DFT results

Within DD-r2SCANH, KMnCO3F in P-6c2 (remark: not the ground state) is found to have a calculated widest gap near the Fermi level of 6.980 eV, a calculated gap between filled and empty levels of 6.980 eV and a largest spin moment on one atom of 4.476 μB.